DFT results

Task: estimate the r²SCAN result for CoNi7 [P4/mmm].
Answer: magnetic moment 0.9 μB per atom

Task: estimate the r²SCAN result for orthorhombic B4FeSc [Pbam].
Answer: density 4.66 g/cm³, energy above competing phases -21 meV/atom, cohesive energy 6.20 eV/atom and states at Fermi level 0.25 per eV per atom

Q: What does r²SCAN give for monoclinic BaBiSb [P2_1/m]?
A: The volume is 37 Å³ per atom.

Q: What does PBE give for tetragonal B2Ir5Mg2Zn [P4/mbm]?
A: The shear modulus is 49.9 GPa and the Young's modulus is 139 GPa.